DFT results

Crystal  Space group  Case  Functional  Remark  Result
acid ionization of [Si(C6H5O2)2(OH)2] to [Si(C6H4O2)2(OH)]⁻ and H⁺ with loss of H2O in aqueous solution  -  ligand, in any protonation state: catecholate  PBE0-D3(BJ)/SMD//B3LYP-D4 with no outer waters and a literature proton hydration energy  the same calculation in ωB97M-V/SMD missed its lab check; the method's mean absolute error on like measurements is 4.1 log units  acid dissociation constant (pKa) at 25 °C -2.2
bare RuAl(110)  -  surface Ru atom (bonded to H, 6 Al and 4 Ru, and to B of the adsorbate; 0.1 Å above the adsorbate-free surface's top heavy atom; one of 2 alike) beside intact adsorbed BH3, coverage 1.00 per nm²  r2SCAN ΔSCF on r2SCAN+rVV10 geometries  its lab check passed, but had no case like this; partly dissociated, with a bond stretched by over 18%  ΔEB(Ru 3d5/2) relative to the substrate line 0.39 eV; Ru 3d5/2 initial-state shift vs. the substrate line 0.38 eV; final-state component of the Ru 3d5/2 CLS (referenced to the substrate line) 0.01 eV
outward migration of atomic nitrogen at the silicon-terminated (021) surface of ZrSi2  -  axes c < a < b, 1.6 N atoms/nm², from its most stable site up to 2.58 Å deep to that on the surface  r2SCAN+rVV10 on rescaled rev-vdW-DF2 geometries  not checked against measurements; a host atom moved far off its site  overall activation energy (no ZPE) 0.40 eV
amorphous phase of In-Ga-Zn-O with 3:2:1 cation stoichiometry  -  Ga atom (bonded to 4 O; 2.84 Å from the defect) at an O vacancy (charge +2; the missing O was bonded to 2 In, 1 Ga and 1 Zn; nearest metals Zn at 2.5 Å, In at 2.8 Å, Ga at 2.8 Å, In at 3.3 Å and In at 3.5 Å)  LAK on r2SCAN geometries  such values missed their lab check; a learned potential made the glass; includes a lasting rearrangement of the glass; the sign means little, as η is near 1  gallium-71 quadrupolar coupling C_Q 33.2 MHz
Mo native oxide, modeled as a-MoO3 with 4.1 OH/nm²  -  tetraisopropoxohafnium adsorbed, 1.46 nm² supercell  transition-state theory on HSE06-D3(BJ)//r2SCAN+rVV10  not checked against measurements; includes a rearrangement of the surface; one patch of a glass that a learned potential made  Arrhenius desorption activation energy of the intact molecule at 250 °C 1.73 eV; log10 of the molecular desorption rate constant in s⁻¹ at 150 °C 1.1; log10 of the molecular desorption rate constant in s⁻¹ at 250 °C 5.1; log10 of the molecular desorption rate constant in s⁻¹ at 350 °C 7.7; log10 of the molecular desorption rate constant in s⁻¹ at 450 °C 9.6
Si(001)-2×1 surface without adsorbates  -  band of the bend of SiH bonded to three Si (2 modes per cell) at the reacting site after the step BH3(g) → BH2* + H* (at neighbouring atoms of two dimers in one row (bare Si and bare Ge)), cell area 2.4 nm²  r2SCAN+rVV10  the product may have lower forms  intensity-weighted band center in the harmonic approximation 631 cm^-1; ν̃_harm with H replaced by ²H 461 cm^-1
amorphous phase of In-Ga-Zn-O with 1:3:6 cation stoichiometry  -  Ga atom (with a share of the trapped electrons; neighbours O at 1.91, 1.92 and 1.96 Å; nearest metal Zn at 2.49 Å; 1.54 Å from the defect) at an O vacancy holding one H (charge -1; as H on metal; the missing O was bonded to 1 Ga and 2 Zn; nearest metals Ga at 1.5 Å, Zn at 1.7 Å, Zn at 1.8 Å, Zn at 2.7 Å and Ga at 3.3 Å)  DFT-r2SCAN  a learned potential made the glass; metals trap two of the electrons, and in HSE06 such forms are almost never as stable as charge +1  Δns in the atomic sphere relative to the same atom without the defect 0.11
gaseous SnMe3(OSiH3)  -  name: trimethyl(siloxo)tin  ωB97M-V without VV10//ωB97X-D3(BJ)  not checked against measurements  electronic contribution to the mean static polarizability 15.8 Å³
hydrolytic scission of the Si–N linkage of Si(OH)3-NH2, a molecular model of silicon nitride, facilitated by 1,2-diaminoethane in aqueous medium  -  with 3 extra explicit water molecules and 1 M etchant, via an associative route  ωB97M-V/C-PCM//B3LYP-D4  this method missed its lab check; ωB97M-V's Si-N barriers are far below those from measured etch rates  effective activation Gibbs energy at 25 °C (maximum rise above the lowest preceding minimum, reactants included) 42.3 kJ mol⁻¹; log10 k (Eyring, per bond, k in s⁻¹, 25 °C, 1 M etchant) 5.4
tetragonal (P42/nmc) HfO2 with Be on 3.12% of the cation sites and compensating vacancies on 1.56% of the O sites  -  clamped to the polar phase's (001) plane at 0% biaxial strain, in its own lowest orientation, one quasi-random Hf31BeO63 cell  r2SCAN+rVV10  not checked against measurements; the tetragonal cell is distorted, and is tetragonal only on average  min(apc, bpc, cpc) 5.032 Å; intermediate edge length of the pseudocubic cell 5.047 Å; longest pseudocubic lattice constant 5.232 Å
RhTi2  I4/mmm  r²SCAN geometry  HSE06 + Boltzmann transport with a constant mean free path  the same calculation in r2SCAN missed its lab check  ordinary low-field Hall coefficient RH for B ∥ a at 295 K (negative for electrons) -1.08 ×10⁻¹⁰ m³/C; ordinary weak-field Hall coefficient at 295 K with the field along the c axis (negative for electron-like carriers) 4.45 ×10⁻¹⁰ m³/C; ordinary Hall coefficient R0 in the weak-field limit at 295 K, averaged over directions (negative for electron-like carriers) 0.766 ×10⁻¹⁰ m³/C
gas-phase ion-pair formation e⁻ + Si2Me6 → SiMe3⁺ + SiMe3⁻ + e⁻  -  -  B2GP-PLYP-D3(BJ)//ωB97X-D3(BJ)  not checked against measurements  thermodynamic threshold energy at 0 K 8.77 eV
a Ga dangling bond (backed by two As and one O) near the interface of Al2O3 on cation-terminated In0.5Ga0.5As(001)  -  0.5 Å into the In0.5Ga0.5As from interface 1, the upper cation-terminated (001) face of In0.5Ga0.5As against Al2O3, total charge +1, reaction: Ga-H → bare Ga + H in a nearby bond  DFT-r2SCAN  one path at one site in one model; the bonds that change differ from those named; a higher saddle may be missing; not checked against measurements  activation energy of the reverse reaction 0.95 eV
amorphous In-Ga-Zn oxide (In:Ga:Zn = 3:1:1)  -  O atom (bonded to 4 In at 2.13 to 2.19 Å), defect-free, quenched sample 1  DFT-r2SCAN  such values missed their lab check; a learned potential made the glass  nuclear quadrupole coupling constant C_Q of ¹⁷O 2.37 MHz; η (EFG) 0.77
(Na, Al)-codoped w-ZnO with Na on 8.33% and Al on 8.33% of cation sites  -  zero external stress, random alloy modelled by one Zn40Na4Al4O48 SQS  DFT (LDA)  the same calculation in HSE06 missed its lab check  theoretical Eg (counting any defect levels) 0.79 eV
second intermediate in the aqueous cleavage of the Si-O bond of Si(OH)3-OSi(OH)F2 (a cluster model of SiO2) by HF with H3O⁺  -  3 further explicit waters, etchant at 1 mol/L, its parts already together, associative path; at this point: adduct  B3LYP-D4/C-PCM  -  Si–O_LG distance (LG: leaving group) 1.737 Å; length of the new Si-F bond 1.723 Å; angle between the newly formed bond and the leaving-group bond 177 deg
β-trisilicon tetranitride  -  substitutional Au impurity at the Si site (AuSi), charge 0, spin 1/2, about C1 symmetry, nucleus: N with 3 Si at 1.73 to 1.74 Å, 2.67 Å from the atom with the most spin  r2SCAN on HSE06 geometries  the ground state is unsure  CQ(¹⁴N) -2.12 MHz; net unpaired spin inside the atomic Voronoi polyhedron 0.031 electrons
HCO on Mo(110) with 10.7 preadsorbed O atoms per nm²  -  surface cell area 1.12 nm²  RPBE//rev-vdW-DF2  the same calculation in rev-vdW-DF2 missed its lab check on clean surfaces; the layer has a lower arrangement that the search missed  formation energy w.r.t. CH4(g) + H2O(g) + H2(g) 1.47 eV; ΔE_ads relative to the clean surface (positive = weaker adsorption) 0.51 eV
the reaction Si2H6* + Br* → SiH3SiH2* + HBr* on Si-terminated C54-TiSi2(111) precovered with 8.8 Br per nm²  -  1.36 nm² cell  rev-vdW-DF2  not checked against measurements; the surface itself rearranges; an adsorbed state may be short-lived; the layer rearranges into a higher form than its reference, and a lower one may exist; the layer has a lower arrangement that the search missed; the search may have missed a lower arrangement of the layer; may include a further rebuilding of the surface; the layer is metastable  ΔE of reaction with adsorbates at infinite separation 1.34 eV
solid Ni(C12H28NP2SeTe)2 (C12H28NP2SeTe has SMILES CC(C)P(=[Se])(N=P([Te-])(C(C)C)C(C)C)C(C)C)  -  molecular crystal, space group P-1, 1 formula unit per primitive cell  r2SCAN+rVV10//rev-vdW-DF2  the same calculation in rev-vdW-DF2 missed its lab check on differences between like compounds; melting and decomposition are ignored; a very soft mode may overstate the entropy and pressure  log10 of the vapor pressure in Pa at 25 °C -17.9; log10 of the vapor pressure in Pa at 300 °C 0.5; log10 of the vapor pressure in Pa at 350 °C 2.0; log10 of the vapor pressure in Pa at 400 °C 3.4; T_sub(P_vap = 1 Torr) 627 K
GeSi  F-43m  primary Si recoil, T = 0 K, N = 144 atoms, CN = 4 (Ge), PKA direction [-1 1 0.2], 43° off the PKA→Ge bond vector, impact parameter b = 0.5 Å to Si 3.9 Å ahead  r2SCAN molecular dynamics  not checked against measurements  Ed (any lasting lattice damage) 11.4 eV; Ed (Frenkel defect, not necessarily of the primary knock-on atom) 11.4 eV
bare Ru(0001)  -  ordered monolayer of the phosphonic acid C6H7O3P (R-PO(OH)2 → RPO3* + H2, R = phenyl), 4.54 molecules per nm², 2 per cell  rev-vdW-DF2  this kind of calculation missed its lab check  height of the monolayer's topmost atom above that of the uncoated surface, excluding hydrogen atoms 7.1 Å
[Si(C7H5O3)(OH)3] in water  -  tetrahedral, singlet, ligand bound by 1 carboxyl O, protonated at phenolic O; ligand, in any protonation state: salicylate  B3LYP-D4/C-PCM with 12 explicit outer waters  -  mean Si–O_carboxyl distance 1.697 Å; mean Si–O(hydroxo) distance 1.618 Å; H-bond count with outer waters (solute as donor) 3; H-bond count with outer waters (solute as acceptor) 3
the gas-phase dissociative electron attachment e⁻ + NiCl2(OH2) → NiCl2⁻ + H2O  -  -  CCSD(T)//ωB97X-D3(BJ)  not checked against measurements  thermodynamic threshold energy at 0 K -2.26 eV